monoclinic Fe<sub>4</sub>Co(0 0 1) surface in C2/m, No. 12, slab thickness = 10.3 Å; DFT-r2SCAN (remark: doubtful); E<sub>vac</sub> − E<sub>F</sub> 4.7 eV
cubic CsK<sub>3</sub>Na<sub>4</sub>Se<sub>4</sub> in P-43m, No. 215; DFT-HSE06 (remark: doubtful: it includes the strain energy of another functional's geometry); energy of mixing ΔE<sub>mix</sub> (reference states: KNaSe and CsNaSe, both in space group F-43m) 7.687 meV atom⁻¹
AgIr in P4/mmm; LAK (remark: doubtful); total magnetic moment per atom 0.6 Bohr magnetons per atom
C54-titanium disilicide(1 0 0) surface, slab thickness = 7.2 Å; DFT-r2SCAN (remark: doubtful: it includes the strain energy of another functional's geometry); surface energy σ 2.1 J/m2
monoclinic HfO2 in P21/c, W substituting for Hf, 1 in 8; DFT-PBE (remark: doubtful); highest spin magnetic moment among all atomic sites 0.849 Bohr magnetons
Cd2PI in R3m, (11-20) surface, 4.3 Å film; DFT-PBEsol; E<sub>vac</sub> − E<sub>VBM</sub> 5.7 eV
tetragonal Li<sub>2</sub>Zn<sub>2</sub>AsP in P-4m2, No. 115; PBE+D3(BJ) (remark: doubtful: it includes the strain energy of another functional's geometry); energy of mixing ΔE<sub>mix</sub> (reference states: LiZnP and LiZnAs, both in space group F-43m) 4.455 meV atom⁻¹
InGaPAs in P1, neutral As vacancy (site 3 of 3), 24-atom cell, from the pure elements; PBE+D3(BJ) (remark: doubtful: it includes the strain energy of another functional's geometry); ΔE<sub>f</sub> 2.0 eV
tetragonal ordered AlAs<sub>0.8</sub>Sb<sub>0.2</sub> in I-4m2, No. 119; DFT-PBEsol (remark: doubtful); hole conductivity effective mass (directional harmonic mean) 0.231 m_0
monoclinic Ti<sub>7</sub>C<sub>2</sub>N<sub>5</sub> in C2/m, No. 12; PET-OMat-S (machine-learned potential); lowest zone-center optical phonon frequency (negative if imaginary) 180.2 cm⁻¹
MoWS<sub>2</sub>Se<sub>2</sub>, 2D form; HSE06@PBE (remark: doubtful); electron affinity χ 3.8 eV
rhombohedral Sb<sub>2</sub>Se<sub>2</sub>Te in R3m, No. 160, 2D form, 1L; DFT (LDA); calculated bandgap 0.7 eV